DFT results

formula; space group; case; method; remark; result
tetragonal CsBeAs; P4/nmm; -; vdW-DF3-opt1; -; calculated smallest direct gap 0.600 eV
antiperovskite Mn4N; Pm-3m; at 6 gigapascals; HSE03; without LO-TO splitting; top optical phonon 600 cm⁻¹
rhombohedral CaGeTe2; R-3m; -; PET-MAD-S 1.6 (machine-learned potential); -; bulk modulus 43 GPa
rhombohedral In3Te4; R-3m; -; r²SCAN+D3(BJ); without LO-TO splitting; top optical phonon 159 cm⁻¹
K2NiF4-type Rb2ZnF4; -; -; vdW-DF2; -; energy of formation -2.98 eV per atom
monoclinic Mg2HfO4; C2/m; -2.25% isotropic strain within the (100) plane; DFT-r2SCAN; -; volume 12.5 Å³ per atom
Hf2ZrTiS4Se4; P1; -; r²SCAN+D3(BJ); doubtful: the cell and its end members may not have kept one structure; energy of mixing from HfZrS2Se2 and HfTiS2Se2 in the Cm structure 5.008 meV/atom
monoclinic CsAuAlF6; C2; -; DFT-HSE06; -; volume 19.3 Å³ per atom
rhombohedral CsRb2SbF6; R3; -; DFT-HSE06; -; calculated band gap 5.64 eV
cubic SnBr4; P-43m; -; DD-r²SCANH; -; calculated band gap 5.38 eV
triclinic ScBr2Cl; P1; -; rev-vdW-DF2; doubtful: it includes the strain energy of another functional's geometry; energy of formation -2.11 eV per atom
orthorhombic Ag2CuIn; Imm2; -; DFT-PBEsol; without LO-TO splitting; top optical phonon 175 cm⁻¹
tetragonal ordered Mg0.5Cd0.5Se; P-4m2; -; WC; -; volume 27.1 Å³ per atom
hexagonal Pt2Te; P63/mmc; -; rev-vdW-DF2; -; density of states within about 0.2 eV of the Fermi level 0.532 states/eV per atom
tetragonal CsKTl2Pb2; P4mm; -; DFT-HSE06; -; calculated band gap 0.00 eV
LaTaO4; P2/c; -; SOGGA; -; calculated smallest direct gap 4.104 eV